{"formula": "InLiGeO4", "sg": "Pnma", "case": "temperature: 300 K", "xc": "r2SCAN", "median heat-carrier MFP [nm]": 27, "median vg (heat carriers) [km/s]": 3.0, "median τph (heat carriers) [ps]": 8.8}
{"formula": "CaSr2O3", "sg": "P-3m1", "case": "temperature: 600 K", "xc": "r2SCAN", "median heat-carrier MFP [nm]": 17, "median vg (heat carriers) [km/s]": 3.3, "median τph (heat carriers) [ps]": 4.6}